First-principles data

At the LDA level, the neutral Se vacancy (V_{Se}) (next to 1 Ag, 2 Bi and 3 Sr) in SrAgBiSe3 [P21/m, no. 11] (24 atoms per supercell, pure elements as reference) (remark: doubtful: it includes the strain energy of another functional's geometry) shows a formation energy of 2.22 eV.

According to HISS, the neutral Yb vacancy (V_{Yb}) in YbNi2 [Fd-3m, no. 227] (24 atoms per supercell) (remark: doubtful) has a density of states within about 0.4 eV of the Fermi level of 0.425 states/eV per atom.

At the r²SCAN-L level, Mo4SSe4Te3 [Cm, no. 8] shows a calculated widest gap near the Fermi level of 0.535 eV and a calculated gap between filled and empty levels of 0.535 eV.

At the HSE06 level, the Sc3Zr (11-20) surface [P-6m2, no. 187] (9.8 Å thick) shows a calculated band gap of 0.00 eV.